chalcopyrite Ga$_{0.5}$Al$_{0.5}$N, Si on the Ga site, in the growth limit that most favours this defect by r2SCAN with HSE06 band edges → formation energy (E$_{F}$ = E$_{g}$/2) -0.40 eV